First-principles data

* parallel bilayer InSe at the midpoint of the sliding path from AbbA BccB to AbbA CaaC, -4% in-plane biaxial strain, sites labeled bottom to top, uppercase for anions and lowercase for cations: r²SCAN+rVV10 (remark: not checked against measurements) total energy minus that of the AbbA BccB stacking sequence 14.43 meV per unit cell, vdW gap d_vdW (atomic plane to atomic plane) 3.305 angstrom
* bilayer of GaSe-type In2SSe (S-In-In-Se from the bottom) on InSe in AbbA CaaC stacking, site order bottom to top, uppercase = anion, coherently strained layers: HSE06-D3(BJ) on r²SCAN+rVV10 geometries (remark: not checked against measurements; sensitive to the layer spacing, which this method didn't relax) total energy minus that of the AbbA BccB stacking sequence 0.67 meV per unit cell
* parallel bilayer GaS at the midpoint of the sliding path from AbbA BccB to AbbA CaaC, stacking written from the bottom layer up, anion sites capitalized: HSE06-D3(BJ) on r²SCAN+rVV10 geometries (remark: not checked against measurements; sensitive to the layer spacing, which this method didn't relax) total energy minus that of the AbbA BccB stacking sequence 19.51 meV per unit cell
* parallel bilayer of GaSe-type AlTe on InSe in AbbA CaaC stacking, site order bottom to top, uppercase = anion, coherently strained layers: rev-vdW-DF2 (remark: not checked against measurements; sensitive to the choice of valence shells) total energy minus that of the AbbA BccB stacking sequence 0.97 meV per unit cell, vdW gap d_vdW (atomic plane to atomic plane) 3.222 angstrom